Formula, Symmetry, Functional, Second-order elastic constant C11 [GPa], Second-order elastic constant C12 [GPa], Second-order elastic constant C13 [GPa], Second-order elastic constant C33 [GPa], Second-order elastic constant C44 [GPa]
TiNiAl, P3m1, MACE-MPA-0 (machine-learned potential), 146.6, 72.06, 81.34, 236.9, 29.21